Simulation summary

crystal & space group & case & theory & remark & calculated band gap [eV] & measured \\
\hline
Re$_4$Se$_5$S$_3$ & Cm & - & r2SCAN+D3(BJ) & - & 0.00 & - \\
NbPBr & P$\bar{6}$m2 & - & vdW-DF-cx & - & 0.00 & - \\
Tl2BiSbSe4 & C2/m & -2% biaxial strain in the (010) plane & HSEsol & doubtful: the step to a band edge, which was taken from another method's bands, may not hold here & 0.25 & - \\
HfSnS$_2$Se$_2$ & P3m1 & - & DFT-PBEsol & - & 0.64 & - \\
Td-TaIrTe$_4$ & - & (001) biaxial strain, ε = +1% & rev-vdW-DF2 & - & 0.00 & - \\
MgZnO2 & R-3m & +2.25% biaxial strain in the (0001) plane & LDA (VWN) & - & 1.94 & Mg0.5Zn0.5O (alloy): band gap 4.5 eV (film) \\
YScGaN$_3$ & P3m1 & - & DFT (LDA) & - & 0.76 & - \\
AlP3N4 & Imm2 & - & DFT-r2SCAN & - & 0.00 & - \\
PbTi$_2$SnO$_6$ & P4mm & - & HSEsol & - & 1.92 & - \\
NbVN2 & P-6 & - & DFT-PBE & - & 0.00 & - \\
NiCu$_3$ & Cmmm & pressurized to 6 GPa & vdW-DF-cx & - & 0.00 & Cu0.75Ni0.25 (alloy, Fm-3m) at ambient pressure: band gap 0 eV (metallic, no gap) \\
TiVS$_4$ & P$\bar{3}$m1 & (0001) biaxial strain, ε = -1.6% & DFT (LDA) & - & 0.00 & - \\